First-principles data

RbBe2CN3 (C2, monoclinic) by r²SCAN+rVV10 -> incompressibility 76 GPa
Mn4FeIr3 (P4/mmm, tetragonal) by r²SCAN -> formation enthalpy -0.35 eV per atom
NbZn (P4/nmm, tetragonal) by r²SCAN -> density 7.88 g cm⁻³, atomization energy per atom 3.85 eV per atom, DOS at the Fermi level 0.90 per eV per atom
Ba2LaPaO6 (Fm-3m, cubic) by HSE -> formation enthalpy -3.34 eV per atom
BaSrI4 (Pm) by r²SCAN+rVV10 -> calculated band gap 3.26 eV
Ti4MoB2As (I4/mcm, tetragonal) by the RPA on formation and cohesion (on PBEsol's orbitals) -> RPA atomization energy per atom 5.52 eV per atom
CsRbLu2O4 (Pnma, orthorhombic) by HSE -> magnetic moment 0.00 Bohr magnetons per atom
Ta5Co3Sn4 (P-43m, cubic) by r²SCAN -> incompressibility 150 GPa
HfMnIr2 (Fm-3m, cubic) by r²SCAN -> density 16.17 g cm⁻³, energy above the convex hull of competing phases 20 meV/atom, atomization energy per atom 6.77 eV per atom, DOS at the Fermi level 0.19 per eV per atom
Cu5Fe3S6Cl2 (I-43m) by r²SCANh -> r2SCANh band gap 1.45 eV, difference between the direct and fundamental band gaps (r2SCANh) 0.00 eV
RhPdIn2 (P4/mmm, tetragonal) by r²SCAN -> density 10.75 g cm⁻³, energy above the convex hull of competing phases 17 meV/atom, atomization energy per atom 4.11 eV per atom, DOS at the Fermi level 0.49 per eV per atom
CsCrCl3 (C2/c, monoclinic) by r²SCAN+rVV10 -> density 3.57 g cm⁻³, energy above the convex hull of competing phases -10 meV/atom, atomization energy per atom 3.58 eV per atom